Computed values

When the (11-20) facet of α-WC (8.8-Å-thick slab) is calculated with PW91, the work function is 4.7 eV. Experiment gives WC (P-6m2) a work function of 4.3 eV.
When the (10-11) facet of Fe2Ni (P-3m1, #164) (9.9-Å-thick slab) is calculated with PBEsol, the work function is 5.0 eV.
When the (0001) facet of D019 Mg3Sn (7.7-Å-thick slab) is calculated with LDA, the work function is 3.8 eV.
We ran PBE on a (0001) film of Pt2Rh (about 14 Å thick ({111} on the underlying cubic axes), with Au for the outermost Pt) and found that its work function is 5.2 eV.
We ran r²SCAN on F substituting for O in a sheet of CdH2O2 (1 in 14) (remark: doubtful) and found that its work function is 1.9 eV.
When the (110) surface of HfTiSi2 (P21/m) (15.1 Å film) is calculated with PW91, the work function is 3.1 eV.
When the (010) facet of Ta2NbC3 (Immm, #71) (8.9-Å-thick slab) is calculated with PBEsol, the work function is 3.6 eV.
When the (001) surface of TaSi2 (I4/mmm) (16.3 Å film) is calculated with revPBE, the work function is 4.2 eV. When TaSi2 (P6222) is measured, the work function is 4.71 eV (298 K).
When the (0001) facet of Ti (P6/mmm, #191) (10.3-Å-thick slab) is calculated with PBE, the work function is 3.6 eV. In experiments on Ti (hcp, P63/mmc), the work function is 4.45 eV ((0001) face).
We ran PBE on the (100) surface of PtNiSi2 (Pmn21) (5.3 Å film) and found that its work function is 4.7 eV.
When the (100) facet of Cu2AlN2I (I-4m2, #119) (5.7-Å-thick slab) is calculated with PBE, the work function is 5.0 eV.
We ran PBEsol on the (100) surface of AlB2N2P (Imm2) (4.0 Å film) and found that its work function is 4.7 eV.
When a nanosheet of ScGe2SbS5 (P3m1, #156) (2-layer-thick film) is calculated with r²SCAN+rVV10 (remark: doubtful), the work function is 4.2 eV.
We ran PBEsol on the (001) facet of CdO (Fm-3m, #225) (11.8-Å-thick slab) (remark: doubtful) and found that its work function is 4.9 eV.
When the (001) facet of In (Im-3m, #229) (9.3-Å-thick slab) is calculated with LDA, the work function is 4.1 eV. Measurements on In (I4/mmm) find a work function of 4.09 eV (polycrystal, photoelectric effect).
When the (100) facet of AuCuAl2 (P2_1/m, #11) (18.6-Å-thick slab) is calculated with LDA, the work function is 4.7 eV.
We ran PBEsol on the (001) facet of B20 PtAl (P2_13, #198) (7.4-Å-thick slab) and found that its work function is 4.6 eV.
When the (100) facet of Ti2CN (Pmmn, #59) (4.5-Å-thick slab) is calculated with PBEsol, the work function is 3.8 eV.
When the (001) facet of C49 TiSi2 (3.6-Å-thick slab) is calculated with PBEsol, the work function is 4.3 eV. When TiSi2 (Fddd) is measured, the work function is 3.95 eV.
We ran r²SCAN on the (110) facet of LiPd2Sn (Fm-3m, #225) (6.6-Å-thick slab) and found that its work function is 4.1 eV.
When the (100) surface of Si3CGe2 (I-4m2) (9.1 Å film) is calculated with PBEsol, the work function is 4.7 eV.
When the (11-20) facet of PbSiC2 (P3m1, #156) (8.5-Å-thick slab) is calculated with PBE, the work function is 4.7 eV.
We ran PBE on the (100) facet of NiFe (C2/m, #12) (12.3-Å-thick slab) and found that its work function is 4.9 eV.
When the (0001) surface of Cu3Sn (P63/mmc) (4.3 Å film) is calculated with r²SCAN, the work function is 4.5 eV.